First-principles data

Formula, System, Functional, Remark, Energy cost of removing a neutral fluorine atom with all atomic positions fixed [eV]
surface obtained by adding 3.4 HF units per nm² to clean Si(100) with p(2×2) dimer buckling, "recoil ejection of F from the surface, PKA: outermost F with 1 F–Si bond to the surface, direction: outward normal, cell: 1.18 nm², temperature: 0 K", PBEsol on r2SCAN geometries, the same calculation in r2SCAN missed its lab check on differences between elements' cohesive energies, 6.17